First-principles data

Si2N2O (Cmc21), Al on Si's site next to C on N's site, charge 0, C1 symmetry | DFT (r2SCAN) | average distance between the defect C atom and 2 neighboring Si atoms: 1.817 Å | total spin magnetic moment: 0 μ_B